Calculated properties

We ran LAK on Mn₂NiSn (P4/mmm) and found that its DOS within ~0.2 eV of E_F is 0.412 states/eV per atom, its ⟨v_F⟩ is 6.465 10⁵ m/s, its spin polarization around the Fermi energy is -14.61 % and its max. atomic spin moment m_s is 3.867 Bohr magnetons. When Ni₂SiO₄ spinel is calculated with PBEsol, the conduction-band effective mass is 0.96 m0. We ran AM05 on Li₃PSe₄ (Pmn2₁) and found that its E_f is -0.8 eV atom⁻¹. When ScV₃CoO₈ (Cc) is calculated with PBE+U, the E_f is -2.6 eV atom⁻¹. We ran r²SCAN on Na₂Al₂As₃ (P2₁/c) (+2.4% biaxial strain in the (010) plane) and found that its strain-induced change in total energy is 6.210 meV atom⁻¹ and its half-trace of the in-plane stress tensor (compression negative) is 1.724 GPa. When Mn₂Co₃Si (P6₃/mmc) is calculated with HSE06, the net spin moment is 2.2 μB/atom. When TaWSe₅ (C2/c) is calculated with PET-OMAD-S (machine-learned potential), the wavenumber of the lowest-lying optical phonon at the Brillouin zone centre (negative if imaginary) is -25.21 1/cm. We ran PET-OMat-S (machine-learned potential) on FeZr₂Ga₂ (P4/mbm) and found that its C11 is 93.24 GPa, its C12 is 136.9 GPa, its C13 is 100.6 GPa, its C33 is 185.0 GPa and its C44 is 110.7 GPa. When KInBa₂Br₆ (R3) is calculated with HSE06, the calculated energy gap is 4.5 eV. When YGa (Cmcm) (+2% uniaxial strain along [100]) is calculated with r²SCAN, the DOS within ~0.2 eV of E_F is 0.725 states/eV per atom, the ⟨v_F⟩ is 3.135 10⁵ m/s, the strain-induced change in total energy is 2.805 meV atom⁻¹ and the axial stress under uniaxial loading (tensile positive) is 1.833 GPa. We ran PET-OMat-S (machine-learned potential) on La₂Ni₁₇ (R-3m) and found that its modulus of rigidity (Hill average) is 67.40 GPa, its isotropic Young's modulus in the Voigt–Reuss–Hill (VRH) scheme is 175.3 GPa, its C11 is 239.1 GPa, its C12 is 105.8 GPa, its C13 is 92.56 GPa and its C33 is 259.6 GPa. When Ca₃LaSe₄ (Cmmm) is calculated with r2SCAN-L, the DOS within ~0.2 eV of E_F is 0.297 states/eV per atom. We ran SevenNet-l3i5 (machine-learned potential) on PdNiGe₂ (P4mm) (remark: without LO-TO splitting) and found that its highest optical phonon frequency at Γ is 245 1/cm. When Ni₆Al₅Si (Cmmm) is calculated with HSEsol, the calculated energy gap is 0.0 eV. When KBaSb (F-43m) is calculated with LDA, the wavenumber of the lowest-lying optical phonon at the Brillouin zone centre (negative if imaginary) is 98.00 1/cm and the linear birefringence (e-ray index minus o-ray index) is 0.000. We ran SevenNet-0 (machine-learned potential) on ordered Zn₀.₂₅Cd₀.₇₅S₀.₈₇₅Se₀.₁₂₅ (P3m1) and found that its wavenumber of the lowest-lying optical phonon at the Brillouin zone centre (negative if imaginary) is 19.53 1/cm. We ran AM05 on WMo₅ (P-3m1) and found that its calculated energy gap is 0.0 eV. We ran MACE-MPA-0 (machine-learned potential) on HfZrIr2Co2In2 (P-4m2) and found that its modulus of rigidity (Hill average) is 47.83 GPa, its isotropic Young's modulus in the Voigt–Reuss–Hill (VRH) scheme is 131.3 GPa, its C11 is 270.9 GPa, its C12 is 79.86 GPa, its C13 is 162.2 GPa and its C33 is 193.0 GPa. When ZnSnCl₆ (P312) is calculated with PBEsol, the conduction-band effective mass is 0.26 m0. We ran PET-OMat-S (machine-learned potential) on Co2Pt4AuCu (P4mm) and found that its bulk elastic modulus is 185 GPa. When Mn4Co8ZnIn3 (Pm-3m) (+1% biaxial strain in the (110) plane) is calculated with PBEsol, the volume is 12 Å3/atom. When Fe₃Ge (Fm-3m) is calculated with MACE-MPA-0 (machine-learned potential), the E_f is -0.1 eV atom⁻¹. We ran HSE06 on chalcopyrite MgGeAs₂ (at 2 GPa) and found that its conduction-band effective mass is 0.11 m0. When Ta₅AlC₂ (P-6m2) is calculated with WC, the calculated energy gap is 0.0 eV. When Cr2GaC MAX phase (P63/mmc) is calculated with PBEsol, the DOS within ~0.2 eV of E_F is 0.819 states/eV per atom, the modulus of rigidity (Hill average) is 130.7 GPa, the isotropic Young's modulus in the Voigt–Reuss–Hill (VRH) scheme is 322.8 GPa, the C11 is 355.5 GPa, the C12 is 91.54 GPa and the C13 is 142.5 GPa. When InAl2N2Sb (P3m1) is calculated with revTPSS, the DOS within ~0.2 eV of E_F is 0.226 states/eV per atom. We ran MS1 on RuPtNi₃Al₅ (P4mm) and found that its E_f is -0.8 eV atom⁻¹. We ran HISS on AgCu₂Bi₄ (R-3m) and found that its calculated energy gap is 0.0 eV. We ran SevenNet-l3i5 (machine-learned potential) on PtPdGeSi (Pm) and found that its volume is 16 Å3/atom. We ran r²SCAN on RuAgF₆ (R-3) (+2.4% uniaxial strain along [0001], other dimensions held) and found that its net spin moment is 0.4 μB/atom. We ran HSE06 on Ba2NiO3F (P4/nmm) and found that its DOS within ~0.4 eV of E_F is 0.198 states/eV per atom, its spin polarization around the Fermi energy is 59.51 %, its modulus of rigidity (Hill average) is 39.41 GPa, its isotropic Young's modulus in the Voigt–Reuss–Hill (VRH) scheme is 102.4 GPa, its C11 is 140.0 GPa and its C12 is 58.55 GPa. We ran WC on W₃Cr₃C₂N₄ (P3m1) (remark: doubtful: it includes the strain energy of another functional's geometry) and found that its E_f is -0.1 eV atom⁻¹.